Mg6SeSTe4 [P3] / HSE06@PBE / calculated band gap E_g 2.8 eV